## CuIr4RuW2 (P3m1)
r2SCAN meta-GGA results
lattice constant a: 2.747 Å
lattice constant c: 17.46 Å
density: 18.93 g/cm³
mean distance to the nearest neighbour: 2.677 Å
shortest distance between two atoms: 2.644 Å

## Al7Ni (Fm-3m), Sn dopant on an Al site (Sn_Al) (next to 12 Al), 1 out of 28
r2SCAN meta-GGA results
density of states within about 0.4 eV of the Fermi level: 0.399 states/eV per atom

## (100)-oriented BaCoFeP2 surface (I-4m2), film 5.6 angstroms in thickness
DFT (PBEsol) results
surface energy: 1.65 J/m²

## FeNi7 (P4/mmm)
r²SCAN+rVV10 results
density of states within about 0.4 eV of the Fermi level: 0.943 states/eV per atom
spin polarisation near the Fermi level: -69.84 %
largest spin moment on one atom: 3.158 μB

## GeSi2Sn3 (I-4m2)
r2SCAN meta-GGA results
calculated widest gap near the Fermi level: 0.494 eV
calculated gap between filled and empty levels: 0.494 eV

## (010)-oriented Fe6Ni5Pd surface (Cmmm), film 10.6 angstroms in thickness
r2SCAN meta-GGA results
density of states within about 0.2 eV of the Fermi level: 0.715 states/eV per atom
spin polarisation near the Fermi level: -67.57 %
largest spin moment on one atom: 3.302 μB

## Ta6TiC7 (R-3m), Mo substituting for Ta (site 3 of 3), 16.7% Mo
r2SCAN meta-GGA results
density of states within about 0.4 eV of the Fermi level: 0.341 states/eV per atom

## (11-20)-oriented AuPt2Zn7 surface (P3m1), film 4.3 angstroms in thickness
r2SCAN meta-GGA results
surface energy: 0.91 J/m²

## (100)-oriented AgI4Li2Na surface (I-42m), film 6.6 angstroms in thickness
DFT-LDA results
ionization potential: 5.69 eV

## O3PdSe, neutral vacancy on the Se sublattice (V_Se) in a sheet, 40-atom supercell, elemental reference states
HSE06 hybrid DFT results
remark: doubtful: it includes the strain energy of another functional's geometry
defect formation energy: 3.86 eV

## cinnabar-type HgSe, Sn dopant on a Hg site (Sn_Hg), 1 out of 12
r²SCAN+rVV10 results
calculated widest gap near the Fermi level: 0.401 eV
calculated gap between filled and empty levels: 0.401 eV
experimental value: undoped HgSe (F-43m): band gap 0.0 eV (zero-gap material)

## S2SeSn2Te (Pm)
HSE06+D3(BJ) results
calculated band gap: 0.47 eV

## zinc-blende CdSe (F-43m), Sn dopant on a Cd site (Sn_Cd), 1 out of 16
r2SCAN meta-GGA results
lattice constant a: 6.171 Å
mean distance from the doped site to its 4 nearest neighbours: 2.864 Å
change in volume per atom: 1.840 %

## Al4AsGa2Sb5 (P3m1), Pb dopant on an Al site (Pb_Al) (site 2 of 4), 1 out of 16
r²SCAN+rVV10 results
substitution energy: 1.49 eV

## BaYB12 (Fm-3m), K substituting for Ba, 1 in 4
DFT-LDA results
density of states within about 0.4 eV of the Fermi level: 0.065 states/eV per atom

## CuHf4Pd (P4/mmm), neutral vacancy on the Pd sublattice (V_Pd), 54-atom supercell, elemental reference states
HSE06 hybrid DFT results
remark: doubtful: it includes the strain energy of another functional's geometry
defect formation energy: 2.39 eV